Calculated properties

MACE-MPA-0 (machine-learned potential) gives rhombohedral ordered ScIn0.5Al0.5O3 (R3) a V/N of 11 Å³ per atom.

DFT-PBEsol gives hexagonal IrCo3 (P-6m2) (+1% biaxial strain in the (0001) plane) a strain perpendicular to the (0001) plane of -0.665 %.

DFT-HSE06 gives InGaSe2 (Cm) a theoretical bandgap of 1.1 eV.

Tersoff (force field) predicts that monoclinic ordered Si0.5Ge0.5 (Cc) (-2% biaxial strain in the (010) plane) has a strain energy per atom of 10.54 meV atom⁻¹ and an average in-plane stress (tensile positive) of -4.063 GPa.

DFT (LDA) gives delafossite PdCoO2 (R-3m) a Fermi-surface average of v_F of 4.002 10⁵ m/s.

DFT-r2SCAN gives BaSr3 (Fm-3m) a V/N of 58 Å³ per atom.

GW (G₀W₀@PBE) gives lonsdaleite (C) (P63/mmc) (+2% biaxial strain in the (0001) plane, other dimensions held) a theoretical smallest direct gap of 6.354 eV. Experiment gives unstrained C (diamond, Fd-3m) a smallest direct gap of 7.4 eV (300 K).

PET-OMat-S (machine-learned potential) predicts that Zn2SSe (P3m1) (-4.5% biaxial strain in the (0001) plane, other dimensions held) has a strain energy per atom of 45.84 meV atom⁻¹ and an average in-plane stress (tensile positive) of -8.194 GPa.